{"compound": "LiInSiO4", "space_group": "Pnma, #62", "method": "r2SCAN+rVV10", "heat of formation [eV atom⁻¹]": -2.54}
{"compound": "CaAu2 intermetallic", "space_group": "I4/mmm, #139", "method": "r2SCAN+rVV10", "heat of formation [eV atom⁻¹]": -0.68}
{"compound": "YAl4", "space_group": "Cmmm", "method": "DFT-r2SCAN", "heat of formation [eV atom⁻¹]": -0.28}
{"compound": "calcium magnesium germanide (Ca2MgGe2)", "space_group": "P4/mbm, #127", "method": "DFT-r2SCAN", "heat of formation [eV atom⁻¹]": -0.61}
{"compound": "strontium calcium hydride (Sr2CaH6)", "space_group": "P-62m, #189", "method": "DFT-r2SCAN", "heat of formation [eV atom⁻¹]": -0.65}
{"compound": "cubic Laves phase TbAl2", "method": "BEEF-vdW", "heat of formation [eV atom⁻¹]": -0.54}
{"compound": "lithium lead zinc oxide (Li2PbZnO4)", "space_group": "Pmn21, #31", "method": "r2SCAN+rVV10", "heat of formation [eV atom⁻¹]": -1.61}
{"compound": "wolframite-type InVO4", "space_group": "P2/c, #13", "method": "r2SCAN+rVV10", "heat of formation [eV atom⁻¹]": -2.28}
{"compound": "rubidium lead bromide (RbPbBr3)", "space_group": "Pnma, #62", "method": "r2SCAN+rVV10", "heat of formation [eV atom⁻¹]": -1.44}
{"compound": "YSbO4", "space_group": "I41/a", "method": "DFT-r2SCAN", "heat of formation [eV atom⁻¹]": -2.57}
{"compound": "thorium ruthenium silicide (ThRu2Si2)", "space_group": "I4/mmm, #139", "method": "r2SCAN+rVV10", "heat of formation [eV atom⁻¹]": -0.99}
{"compound": "Y5AgSn2 intermetallic", "space_group": "Cmcm, #63", "method": "DFT-r2SCAN", "heat of formation [eV atom⁻¹]": -0.62}